Calculated properties

compound & case & functional & remark & energy of mixing from HAlO2 and HAlS2 as such sheets [meV/atom] \\
\hline
H$_2$Al$_2$S$_3$O & freestanding sheet & DFT (PBE) & doubtful: the cell and its end members may not have kept one structure & 102.4 \\